DFT results

Cu (fcc) sigma-3 (112)[1-10] symmetric tilt grain boundary containing Mo (one solute atom per 0.63 nm²) was studied in r²SCAN (remark: not checked against measurements), where its free-surface segregation energy from a substitutional site in bulk Cu (negative if bound) (solute at its most stable site on either fracture surface) equals -0.09 eV.